Computed values

Calculations on rutile-type ZrO2(100) (4.9 Å thick film) with HSE06@PBE yield a computed electronic band gap of 6.03 eV. Measurements on bulk ZrO2 (phase not stated) find a band gap of 5.8 eV. With PET-OMat-S (machine-learned potential), we obtain for Al8In2ScYN12 [Cm, no. 8] a VRH shear modulus G of 88.74 GPa, an aggregate Young's modulus Y (VRH) of 225.8 GPa, a highest zone-center phonon frequency of the computed cell of 755.1 cm-1 and an alloy formation enthalpy from the Cm parent compounds ScInAl4N6 and YInAl4N6 of 3.730 meV atom⁻¹. Calculations on Nb2SC(010) [Imm2, no. 44] (9.5 Å thick film) with PET-MAD-S 1.6 (machine-learned potential) yield a surface formation energy of 2.36 J/m². Calculations on WTaS2Se2 [P-6m2, no. 187] with PBE+D3(BJ) yield a unit cell dimension a of 3.284 angstrom and a c lattice constant of 12.41 angstrom.